{"compound": "otherwise H-terminated Si(001)-(2×1) with rebonded SB steps", "system": "reaction Si3H8(g) → Si2H5* + SiH3* (dissociative adsorption) at two neighbouring rebonded atoms at a step's foot (bare Si and bare Si), 4.73 nm² cell", "method": "HSE06-D3(BJ)//r2SCAN+rVV10", "remark": "not checked against measurements", "precursor-state adsorption energy before reaction (negative = bound) [eV]": -0.81, "energy of the product relative to the separated reactants [eV]": -3.10}